ordered WSi0.5Ge0.5 (space group #47) / DFT-PBEsol / lowest ω_opt(Γ) (< 0 if imaginary): -122.5 1/cm
MgScZnSn (space group F-43m) / AM05 / volume per atom: 19.9 Å3/atom
AgCuCdGeSeS3 (space group #1) / r²SCAN+rVV10 / m_h* (harmonic average over directions): 0.366 m₀ / excess enthalpy over a mechanical mixture of I-4 AgCuCdGeSe4 and I-4 AgCuCdGeS4: 1.886 meV/atom
Hf2ZrTa3Cr6 (space group #65) / DFT-PBEsol / longitudinal sound velocity v_l (polycrystalline): 4.602 km s⁻¹ / shear sound speed (polycrystalline): 2.231 km s⁻¹ / θ_D from elastic constants: 301.1 K
cubic BaPbO3 (space group Pm-3m) / SCAN / D(E) averaged from about 0.2 eV below to about 0.2 eV above E_F: 0.411 states/eV per atom
ordered BeS0.5Se0.5 (space group #122), at p = 16 GPa / SevenNet-l3i5 (machine-learned potential) / volume per atom: 13.8 Å3/atom
TiSnO4 (space group #119) / optB88-vdW / calculated electronic band gap: 2.24 eV
PdRh3 (space group #187) / PET-OMat-S (machine-learned potential) / volume per atom: 14.4 Å3/atom
NaRa2O6Br (space group #225), in the NaRa2O6I lattice / DD-r²SCANH / calculated electronic band gap: 3.71 eV
TlHCl2 (space group R-3m) / DFT-PBEsol / lowest ω_opt(Γ) (< 0 if imaginary): 39.10 1/cm / mean clamped-ion dielectric constant: 2.901 / zero-frequency electronic refractive index (directional average): 1.703 / n_e − n_o: 0.093
CdGa2PbAs4 (space group #121) / MACE-MPA-0 (machine-learned potential) / single-crystal elastic constant C44: 22.05 GPa / Poisson's ratio (Hill): 0.344 / longitudinal sound velocity v_l (polycrystalline): 3.526 km s⁻¹ / shear sound speed (polycrystalline): 1.720 km s⁻¹ / θ_D from elastic constants: 190.9 K
Ge3O4 (space group #14), +1.5% strain applied along the [001] axis / r²SCAN+rVV10 (remark: doubtful) / unit cell dimension a: 7.466 Å